DFT results

Calculations on an Ir_C center in 4H-SiC (4H, Ir_C(k), q = -1, Ir atom relaxed off-site) with HSE06 (remark: from a small supercell, whose images affect the defect strongly) yield a length of each of the 3 shortest Ir–Si contacts, counting neighbors of Ir and of its unrelaxed position of 2.22 angstrom, a longitudinal force constant between Ir and each of the 3 nearest Si atoms neighboring it or its starting site of 15.3 eV/Å², an interatomic distance between Ir and the 4th nearest of the silicon atoms neighboring it or its starting position of 2.25 angstrom and an Ir–Si bond-stretching force constant (4th closest Si atom among the neighbours of Ir and of its original site) of 15.1 eV/Å².